First-principles data

Q: What does HSE06 hybrid DFT give for InSe<sub>2</sub> [P2<sub>1</sub>/c]?
A: The theoretical least direct gap is 1.22 eV.

Q: What does r2SCAN meta-GGA give for SrSmAl₃O₇ [Cmm2, orthorhombic]?
A: The density is 4.53 g/cm³ and the energy above competing phases is 10 meV/atom.

Q: What does r2SCAN meta-GGA give for HfCo<sub>3</sub>B<sub>2</sub> [P6/mmm]?
A: The net moment is 0.00 μB/atom.

Q: What does Meep, on r²SCAN give for CsBaBi<sub>2</sub> [P4/mmm]?
A: The wire-grid extinction ratio at 365 nm is 20.2 dB and the wire-grid transmittance at 365 nm is 68 %.

Task: estimate the r2SCAN meta-GGA result for CaGe<sub>6</sub>N<sub>8</sub> [Imm2].
Answer: electronic permittivity by r2SCAN 4.94

Q: What does r2SCAN meta-GGA give for Nb<sub>4</sub>NiSi [P4/mcc]?
A: The volume is 15.9 Å³/atom.

Task: estimate the Boltzmann equation in r²SCAN, with Mg's mass set to 112.4 result for MgBe2Se3 [Cmc21] (temperature: 300, mass of: Mg, mass: 112.4).
Answer: share of the lattice thermal conductivity that is tunnelling between modes at 300 K by the Boltzmann equation in r2SCAN, with one element's mass changed 1.00 %, share of the heat-carrying phonons' scattering that is by four-phonon collisions at 300 K by the Boltzmann equation in r2SCAN, with one element's mass changed 7.0 %, free path beyond which half of the heat is carried at 300 K by the Boltzmann equation in r2SCAN, with one element's mass changed 275.7 nm, lattice thermal conductivity along a at 300 K by the Boltzmann equation in r2SCAN, with one element's mass changed 10.26 W/(m K), lattice thermal conductivity along b at 300 K by the Boltzmann equation in r2SCAN, with one element's mass changed 12.06 W/(m K) and lattice thermal conductivity along c at 300 K by the Boltzmann equation in r2SCAN, with one element's mass changed 11.59 W/(m K)

Q: What does r2SCAN meta-GGA give for Sr<sub>4</sub>SnN<sub>4</sub> [P-1]?
A: The bulk modulus is 74 GPa.

Q: What does r2SCAN meta-GGA give for MgZn3O4 [Pmn21] (temperature: 300, grain: 20)?
A: The lattice thermal conductivity in its best direction at 300 K by the Boltzmann equation in r2SCAN is 30.30 W/(m K), the mean lattice thermal conductivity with one isotope of each element at 300 K by the Boltzmann equation in r2SCAN is 29.08 W/(m K), the share of the heat-carrying phonons' scattering that is by four-phonon collisions at 300 K by the Boltzmann equation in r2SCAN is 8.5 %, the free path beyond which half of the heat is carried at 300 K by the Boltzmann equation in r2SCAN is 132.9 nm, the lattice thermal conductivity along a at 300 K by the Boltzmann equation in r2SCAN is 25.33 W/(m K) and the lattice thermal conductivity along b at 300 K by the Boltzmann equation in r2SCAN is 26.01 W/(m K).

Task: estimate the HSE06 hybrid DFT result for Sr<sub>6</sub>ZrO<sub>8</sub> [Fm-3m].
Answer: lattice thermal conductivity along a at 300 K by the Boltzmann equation in HSE06 4.47 W/(m K), lattice thermal conductivity along b at 300 K by the Boltzmann equation in HSE06 4.47 W/(m K), lattice thermal conductivity along c at 300 K by the Boltzmann equation in HSE06 4.47 W/(m K), free path beyond which half of the heat is carried at 300 K by the Boltzmann equation in HSE06 40.0 nm, mean lattice thermal conductivity with one isotope of each element at 300 K by the Boltzmann equation in HSE06 4.48 W/(m K) and share of the heat-carrying phonons' scattering that is by four-phonon collisions at 300 K by the Boltzmann equation in HSE06 6.2 %

Q: What does r2SCAN meta-GGA give for InNbO4 [P2/c]?
A: The lattice thermal conductivity in its best direction at 300 K by the Boltzmann equation in r2SCAN is 12.30 W/(m K).

Task: estimate the r²SCAN+rVV10 result for AgTaWO<sub>6</sub> [Ima2].
Answer: volume 15.3 Å³/atom